Sr2CaSnH2 in Cmcm, #63 was studied in r²SCAN+rVV10, where its distance to the next valence band equals 0.07 eV.
C11H24N2O4 in P1 was studied in r²SCAN+rVV10, where its distance to the next valence band equals 0.05 eV.
Within r²SCAN+rVV10, Na3TmI6 in C2, #5 is found to have a distance to the next valence band of 0.00 eV.
Within DFT (r2SCAN), K2Ge4O7 in P-3m1, #164 is found to have a distance to the next valence band of 0.64 eV.
NaPaGeO5 in C2/c, #15 was studied in DFT (r2SCAN), where its distance to the next valence band equals 0.23 eV.
Within r²SCAN+rVV10, Cs3Rb4NaBr8 in R-3m, #166 is found to have a distance to the next valence band of 0.00 eV.
Within DFT (r2SCAN), Sm2Mo4O15 in P-1, #2 is found to have a distance to the next valence band of 0.00 eV.
ZnSnF4 in P-1, #2 was studied in DFT (r2SCAN), where its distance to the next valence band equals 1.14 eV.
C12H26Cl4N2O2Pt in P-1 was studied in r²SCAN+rVV10, where its distance to the next valence band equals 0.11 eV.
Within r²SCAN+rVV10, Rb3GaP2 in Ibam, #72 is found to have a distance to the next valence band of 0.09 eV.
LiAgPbBr4 in Imma, #74 was studied in r²SCAN+rVV10, where its distance to the next valence band equals 0.09 eV.
Within DFT (r2SCAN), Li4TeS in P4/mmm, #123 is found to have a distance to the next valence band of 0.00 eV.
Within DFT (r2SCAN), HfIrZnAl in F-43m is found to have a distance to the next valence band of 0.00 eV.
C14H16O3 in P21/m, #11 was studied in r²SCAN+rVV10, where its distance to the next valence band equals 0.15 eV.
C16H13IN2S in P-1 was studied in r²SCAN+rVV10, where its distance to the next valence band equals 0.02 eV.
Within r²SCAN+rVV10, Rb3Dy3HfSe8 in R-3m, #166 is found to have a distance to the next valence band of 0.00 eV.
LiBiZnF6 in P-31c was studied in DFT (r2SCAN), where its distance to the next valence band equals 0.51 eV.
Within r²SCAN+rVV10, CaHCl2 in C2/m, #12 is found to have a distance to the next valence band of 0.01 eV.
K2UW2O10 in Pnma, #62 was studied in DFT (r2SCAN), where its distance to the next valence band equals 0.00 eV.
C5H9Cl2N3 in P21/c was studied in r²SCAN+rVV10, where its distance to the next valence band equals 0.00 eV.
mückeite (BiCuNiS3) was studied in DFT (r2SCAN), where its distance to the next valence band equals 0.00 eV.
NaPbLaBr6 in P-31c, #163 was studied in r²SCAN+rVV10, where its distance to the next valence band equals 0.32 eV.
Within DFT (r2SCAN), Sc2SeS2 in Immm, #71 is found to have a distance to the next valence band of 0.07 eV.
Cu2ZnIn2S5 in Cm was studied in DFT (r2SCAN), where its distance to the next valence band equals 0.18 eV.